rhombohedral AuNi3 (R-3m, #166), cell parameters taken from AuCu3 | DFT (PBE) | magnetization M 0.44 Bohr magnetons per atom [measured: unstrained Ni0.75Au0.25 (alloy, Fm-3m): saturation moment per atom = 0.32 μB (quenched solid solution, from saturation magnetisation extrapolated to 0 K)]
orthorhombic CoFePt2Ni4 (Pmmm, #47) | DFT-LDA | magnetization M 0.95 Bohr magnetons per atom
tetragonal YMnGa (P4/nmm, #129) | DFT (PBEsol) | magnetization M 0.78 Bohr magnetons per atom
trigonal MnZnS2 (P-3m1, #164), cell parameters taken from MnZnSe2 | optB88-vdW | magnetization M 1.25 Bohr magnetons per atom
hexagonal ErGa2 (P6/mmm, #191), (10-10) plane strained biaxially by -0.5% | SCAN | magnetization M 0.97 Bohr magnetons per atom
rhombohedral MnZnO3 (R32, #155) | HSE06 hybrid DFT | magnetization M 0.00 Bohr magnetons per atom
orthorhombic Ti2NbVO8 (Pmmm, #47) | r2SCAN meta-GGA | magnetization M 0.16 Bohr magnetons per atom
rhombohedral Hf2NbCr2N5 (R3m, #160) | DFT-LDA | magnetization M 0.38 Bohr magnetons per atom
rhombohedral CaMn2As2O8 (R-3, #148) | PBE+U | magnetization M 0.00 Bohr magnetons per atom
Cs6FeCoO5 (Cm) | r2SCAN meta-GGA | magnetization M 0.08 Bohr magnetons per atom
tetragonal YMnSi (P4/nmm, #129) | RPBE | magnetization M 0.62 Bohr magnetons per atom
Cr3Te (Fm-3m) | DFT-LDA | magnetization M 0.20 Bohr magnetons per atom